Simulation summary

r2SCAN predicts that Fe substituting for V in CV2 (P-3m1) (1 in 18) has a density of states within about 0.4 eV of the Fermi level of 0.562 states/eV per atom.
PBEsol gives Mn substituting for Cu (next to 8 Al, 5 Cu and 1 Ni) in CoNi2Cu2Al5 (P4mm) (1 in 8) a density of states within about 0.4 eV of the Fermi level of 0.416 states/eV per atom, a spin polarisation near the Fermi level of -0.74 % and a largest spin moment on one atom of 1.105 μB.